Within PBEsol, an SnS-type monolayer of SnS (at +2% strain along the zigzag axis with the other axis held, relaxed from a polar start) (remark: not checked against measurements; another form is lower than the polar one) is found to have an armchair lattice parameter aac of 4.088 angstrom, an a_zigzag of 4.126 angstrom, a separation of the two outermost atomic planes of 2.78 angstrom, a polar displacement of the metal atoms along the armchair direction of 0.170 angstrom, an in-plane 2D electric polarization of 150 pC/m and a Z_eff per metal atom over its polar displacement of 4.7 e.